Calculations on the (102) surface of ErCuAs2 [P4/nmm] with RPBE yield an adsorption energy of H by RPBE of -0.13 eV, an adsorption energy of CH3 by RPBE of 0.64 eV and an adsorption energy of H less that of CH3 by RPBE of -0.77 eV.
With RPBE, we obtain for a TiCo2Ni(111) slab [P4/mmm] an adsorption energy of H by RPBE of -0.68 eV, an adsorption energy of N by RPBE of -0.84 eV and an adsorption energy of H less that of N by RPBE of 0.15 eV.
With RPBE, we obtain for a RhPtSb(013) slab [Pnma] an adsorption energy of H by RPBE of -0.43 eV, an adsorption energy of CH3 by RPBE of 0.69 eV and an adsorption energy of H less that of CH3 by RPBE of -1.11 eV.
With RPBE, we obtain for a Nb4FeP(100) slab [P4/mcc] an adsorption energy of H by RPBE of -0.68 eV.
Calculations on a ZrPtAu(110) slab [I4mm] with RPBE yield an adsorption energy of H by RPBE of -0.19 eV.
Calculations on a Mn3TlC(100) slab [Pm-3m] with RPBE yield an adsorption energy of H by RPBE of -0.18 eV, an adsorption energy of CH3 by RPBE of 1.00 eV and an adsorption energy of H less that of CH3 by RPBE of -1.18 eV.
With RPBE, we obtain for the (101) surface of SrSi [Pnma] an adsorption energy of H by RPBE of -0.71 eV, an adsorption energy of O by RPBE of -1.75 eV and an adsorption energy of H less that of O by RPBE of 1.04 eV.
With RPBE, we obtain for a Ta3Nb2Sb4(101) slab [Cm] an adsorption energy of H by RPBE of -0.09 eV.
With RPBE, we obtain for an ordered Zr0.5Ti0.5Sb(100) slab [P2_1] an adsorption energy of H by RPBE of -0.32 eV.
With RPBE, we obtain for the (101) surface of BaNiSi [Pnma] an adsorption energy of H by RPBE of -0.27 eV, an adsorption energy of CO by RPBE of -1.43 eV and an adsorption energy of H less that of CO by RPBE of 1.16 eV.
Calculations on an IrGa3(111) slab [Cmcm] with RPBE yield an adsorption energy of H by RPBE of -0.15 eV.
Calculations on a (101)-oriented surface of anduoite (ruthenium diarsenide) with RPBE yield an adsorption energy of H by RPBE of -0.06 eV.
Calculations on the (10-10) surface of CoNiGa3 [P3m1] with RPBE yield an adsorption energy of H by RPBE of -0.24 eV, an adsorption energy of S by RPBE of -1.39 eV and an adsorption energy of H less that of S by RPBE of 1.15 eV.
With RPBE, we obtain for a Zr2As(112) slab [I4/mmm] an adsorption energy of H by RPBE of -0.98 eV.
Calculations on an ordered MgCuGa0.5Al0.5(001) slab [Cmcm] with RPBE yield an adsorption energy of H by RPBE of 0.02 eV, an adsorption energy of CH3 by RPBE of 0.70 eV and an adsorption energy of H less that of CH3 by RPBE of -0.69 eV.
With RPBE, we obtain for a LaPtTl(11-21) slab [P-62m] an adsorption energy of H by RPBE of -0.25 eV.
Calculations on a MnP-type platinum monogermanide(011) slab with RPBE yield an adsorption energy of H by RPBE of -0.01 eV, an adsorption energy of O by RPBE of 1.20 eV and an adsorption energy of H less that of O by RPBE of -1.21 eV.
With RPBE, we obtain for a Pt3AuBi8(10-11) slab [R-3] an adsorption energy of H by RPBE of 0.13 eV, an adsorption energy of OH by RPBE of 0.67 eV and an adsorption energy of H less that of OH by RPBE of -0.54 eV.
With RPBE, we obtain for a DyRu2CP(112) slab [Cmcm] an adsorption energy of H by RPBE of -0.66 eV, an adsorption energy of CH3 by RPBE of 0.48 eV and an adsorption energy of H less that of CH3 by RPBE of -1.14 eV.
Calculations on a Pd2Bi(110) slab [I4/mmm] with RPBE yield an adsorption energy of H by RPBE of 0.06 eV, an adsorption energy of CO by RPBE of -0.66 eV and an adsorption energy of H less that of CO by RPBE of 0.72 eV.
Calculations on a TmRhSb(101) slab [Pnma] with RPBE yield an adsorption energy of H by RPBE of -0.41 eV, an adsorption energy of CH3 by RPBE of 0.62 eV and an adsorption energy of H less that of CH3 by RPBE of -1.03 eV.
Calculations on an Y3Ni2B2N3(001) slab [I4/mmm] with RPBE yield an adsorption energy of H by RPBE of 0.24 eV.
Calculations on an Ir3Se8(02-21) slab [R-3] with RPBE yield an adsorption energy of H by RPBE of -0.68 eV, an adsorption energy of S by RPBE of -0.78 eV and an adsorption energy of H less that of S by RPBE of 0.10 eV.
With RPBE, we obtain for a Ti3ZnC(100) slab [Pm-3m] an adsorption energy of H by RPBE of -0.87 eV, an adsorption energy of CH3 by RPBE of 0.27 eV and an adsorption energy of H less that of CH3 by RPBE of -1.13 eV.